DFT results

ωB97M-V//ωB97X-D3(BJ) run on ionizing collision of an electron with a free CClBr2I molecule producing CClBrI + Br⁺ + 2e finished: thermochemical onset at 0 K = 13.90 eV
DFT (r2SCAN) run on Al0.75Sc0.25N (wurtzite), Ga content 16.7% of cation sites, (0001) film biaxially strained by -2%, one Al28Sc12Ga8N48 SQS, P reversal in 48 f.u., lowest path found, path unconstrained (remark: not checked against measurements) finished: ferroelectric switching barrier = 85.3 meV per formula unit
harmonic transition-state theory on r2SCAN+rVV10//rev-vdW-DF2 run on Ta(NH)F4* + H* → Ta(NH)F3* + HF* on the N-terminated ε-TaN(10-11) surface (remark: the same calculation in rev-vdW-DF2 missed its lab check on barriers; only an estimate, as no saddle converged; a reactant or product has no intact minimum) finished: common logarithm of the rate constant of the forward reaction in s⁻¹ per site, at 200 °C and unit coverages = -15.3, common logarithm of the rate constant of the forward reaction in s⁻¹ per site, at 300 °C and unit coverages = -10.2, common logarithm of the rate constant of the forward reaction in s⁻¹ per site, at 400 °C and unit coverages = -6.5
r2SCAN+rVV10 run on Si0.5Ge0.5(100)-2×1 with one H per dimer atom, post-replacement of 4.9 H/nm² with Cl, reaction H(surface) + HCl(g) → Cl(surface) + H2(g), 1.23 nm² surface cell (remark: this method missed its lab check on metals; one random arrangement of the alloy) finished: average reaction energy from zero to this coverage = -0.77 eV, interval-averaged reaction energy (coverage from 3.3/nm² to the current coverage) = -0.60 eV
RPBE//r2SCAN+rVV10 run on hydroxylated monoclinic HfO2(-111) with 2.3 terminal and 2.3 bridging OH/nm², reaction O-Hf(C5H5)(NMe2)2* + O → O-Hf(C5H5)(NMe2)(NMeCH2)* + OH (hydrogen abstraction by a radical; following O-H* + HfCp(NMe2)3 → O-Hf(C5H5)(NMe2)2* + HNMe2; the grafted Hf is bonded to two O of the surface), 1.31 nm² surface cell (remark: not checked against measurements) finished: net reaction energy including product desorption, from separated reactants to separated products = -1.05 eV
HSE06 ΔSCF on r2SCAN geometries run on InGaZnO4 (amorphous, quench rate = 3 K/ps), nearest metal to an H on metal at interstitial H (charge -1) (remark: not checked against measurements; a learned potential made the glass; without the cell's charged background, about 0.2 eV higher per unit of positive charge; some sites include a lasting rearrangement of the glass; most sites probably have a lower form) finished: Ga 2p BE shift vs. the defect-free film's Ga mean (average of 6 Ga sites) = -0.26 eV, lowest Ga 2p binding energy shift among 6 Ga sites with respect to the Ga average in the defect-free film = -0.44 eV, highest gallium 2p binding-energy shift among the 6 sites occupied by gallium, with that element's mean in the defect-free film taken as zero = -0.12 eV
DFT (r2SCAN) run on P21/c Hf0.5Zr0.5O2 with 6.25% of the cations replaced by Sr, charge-balanced by O vacancies at 3.12% site concentration, on a (001) polar-phase template at 0% epitaxial strain, in its own energetically favored orientation, one Hf15Zr15Sr2O62 quasirandom configuration (remark: not checked against measurements) finished: calculated energy band gap (counting any defect levels) = 4.31 eV
DFT-PBEsol run on α-cristobalite SiO2(101) with 4.9 single silanols per nm², band of the bend of OH bonded to Si (mixed with the Si-O stretch of OH bonded to Si; the lower in wavenumber of 2 such; 3 modes per cell) at the reacting site before the step O-H* + SiH3(NiPr2) → O-SiH3* + HNiPr2, 1.6 nm² cell (remark: such values missed their lab check in r2SCAN+rVV10) finished: intensity-weighted average harmonic wavenumber = 911 cm⁻¹
DFT (r2SCAN) run on amorphous mixed oxide of indium, gallium and zinc in the atomic proportions 5:1:3, Ga atom (bonded to 4 O; 3.21 Å from the defect) at interstitial H (charge -1; as H on metal; nearest metals Zn at 1.7 Å, In at 1.8 Å, Zn at 2.6 Å, Zn at 3.1 Å and Ga at 3.2 Å) (remark: such values missed their lab check; a learned potential made the glass; usually not the lowest form at this charge) finished: C_Q(⁷¹Ga) = 12.0 MHz, asymmetry parameter η of the electric field gradient tensor = 0.23
optB88-vdW//r2SCAN+rVV10 run on amorphous Al2O3 with 7.2 OH per nm², reaction O-[C4H11Si]* + MoCl5 → O-MoCl4* + [C4H11Si]Cl at a full inhibitor layer of butylsilane (bound by SiH3(nBu) + H* → SiC4H11* + H2; 2.7 per nm²), 1.11 nm² cell (remark: not checked against measurements; an unconfirmed saddle; one patch of a glass that a learned potential made; the slab has a lower form) finished: transition-state energy relative to the separated reactants = -0.49 eV, surface reaction barrier starting from the adsorbed state = 0.67 eV
r2SCAN+rVV10 run on GaN (wurtzite), Gd content 16.7% of cation sites, (0001) film, +1% epitaxial strain, one Ga40Gd8N48 SQS supercell finished: density ρ = 6.534 g/cm3, effective polar phonon frequency for E ⊥ c = 499 cm⁻¹, ω_eff,∥ of the polar phonons (∥ c) = 448 cm⁻¹
rev-vdW-DF2 run on elementary step cyclo[CH(SiI2)CHCHCHCH]* → c-C5H5* + SiI2* on the nickel-terminated δ-Ni2Si(100) surface (cell with b < a < c) (remark: not checked against measurements; a bond is so stretched that an adsorbate may be little more than its pieces) finished: energy change of the surface reaction, each species adsorbed on its own = 0.04 eV
r2SCAN + dilute-defect thermodynamics run on orthorhombic zirconium disilicide (Cmcm, No. 63), Si excess of 0.2 at.% (remark: this method missed its lab check on diffusion in compounds) finished: Q_eff for Si vacancy-mediated diffusion, ∥ b, 300 °C (E_f + Em) = 3.25 eV, Ea^eff (Si_i, b axis, 300 °C), formation + migration = 3.62 eV
scalar-relativistic CCSD(T) run on pair of neutral Ni and Ge atoms in vacuum, lowest-energy state found, with respect to the isolated atoms (remark: not checked against measurements) finished: pair potential V(r) at r = 1.3 Å = 19.59 eV, pair potential V(r) at r = 1.4 Å = 10.75 eV, pair potential V(r) at r = 1.5 Å = 5.206 eV, pair potential V(r) at r = 1.6 Å = 1.730 eV, pair potential V(r) at r = 1.8 Å = -1.666 eV
r2SCAN+rVV10 run on amorphous Si2N2O with 1.7 NH2, 3.4 OH and 3.4 NH per nm², SiH3Cl adsorbed, 1.18 nm² cell (remark: not checked against measurements; one patch of a glass that a learned potential made; the slab has a lower form) finished: molecular adsorption energy, E(surface + molecule) − E(surface) − E(molecule) = -0.45 eV
ωB97M-V/C-PCM//B3LYP-D4 run on reaction HCl + Hf(OH)3(NH2) → NH3 + HfCl(OH)3 in aqueous solution, in pure water, 1 M undissociated molecules, continuum solvation only (remark: checked against only a few measurements) finished: reaction Gibbs energy ΔrG at 25 °C = -138.6 kJ mol⁻¹